First-principles data

BaMnV2O8 (#15), temperature: 300 by r2SCAN+U -> share of the heat-carrying phonons' scattering that is by four-phonon collisions at 300 K by the Boltzmann equation in r2SCAN+U 10.9 %, free path beyond which half of the heat is carried at 300 K by the Boltzmann equation in r2SCAN+U 18.3 nm
Sn5Se6 (#12) by HSE06 with spin-orbit coupling -> inversion energy by HSE06 (negative if inverted) 0.25 eV, band gap by HSE06 with spin-orbit coupling 0.00 eV, topological band gap by HSE06 0.00 eV
Li4TeO5 (#2) by r2SCANh -> calculated least direct gap 5.02 eV, calculated band gap with spin-orbit coupling 4.84 eV, density 4.33 g/cm³, energy above competing phases -45 meV/atom
SrZnGe (P-6m2) by r2SCAN -> volume 24.7 Å³/atom
cadmium thiogallate (CdGa2S4) by r2SCAN -> density 3.95 g/cm³, energy above competing phases -30 meV/atom, cohesive energy 3.48 eV/atom; vs expt.: density 4.03 g/cm³ (defect chalcopyrite)
ScSbTe3 (Pnma) by r2SCAN -> electronic permittivity 12.83
Sr4SeS3 (#221), (310) face by r2SCAN -> surface energy 0.63 J/m2
2H-WS2 (P63/mmc) by HSE06 -> calculated least direct gap 2.24 eV, calculated band gap with spin-orbit coupling 1.52 eV; vs expt.: smallest direct gap 2.0 eV (300 K, A exciton transition energy, exciton binding not added), band gap 1.35 eV (2H, single crystal, 300 K, indirect, optical absorption)
roquesite (copper indium sulfide) by r2SCAN with the gap of HSE06, with independent particles -> highest principal refractive index at 1310 nm 2.87
FeGa2Se4 (#164) by HSE06 -> calculated least direct gap 1.51 eV
CrVO4-type vanadium(III) phosphate, temperature: 600 by Boltzmann equation in PET-OMat, on a structure that the potential relaxed and DFT didn't (remark: without scattering by spins) -> lattice thermal conductivity along b at 600 K by the Boltzmann equation in a learned potential 7.08 W/(m K), lattice thermal conductivity along c at 600 K by the Boltzmann equation in a learned potential 6.97 W/(m K)
CsYZnTe3 (Cmcm), (010) surface by r2SCAN -> surface energy 0.22 J/m2